## Be₂MgP₂ (P3̄m1)
r2SCAN+rVV10 results
volume: 14.2 A^3/atom

## Ni₆Co₂MgCa₃ (R3m)
r²SCAN results
volume: 14.8 A^3/atom

## MnLi₂S₃ (C2/m)
r²SCAN results
calculated density: 2.88 g/cm3
cohesive energy Ec: 3.69 eV per atom

## PtNiMn₂Sb₂ (I4̄2d)
r²SCAN results
calculated density: 9.07 g/cm3
ΔE vs. competing phases: 9 meV/atom
cohesive energy Ec: 4.13 eV per atom
density of states at the Fermi energy: 0.31 per eV per atom